[RPBE] Si segregated at the Σ5 (210)[001] symmetric tilt grain boundary in bcc Mo, area per solute atom of 0.89 nm² (remark: only its sign in r2SCAN was checked against measurements): Rice-Wang change in work of separation per solute atom, solute at its most stable site on either fracture surface (negative if embrittling) = -0.27 eV